gaseous SiF2BrI⁺, doublet, cation of: bromodifluoroiodosilane; ωB97X-D3(BJ); Hirshfeld atomic spin population of bromine 0.23; Hirshfeld atomic spin population of iodine 0.76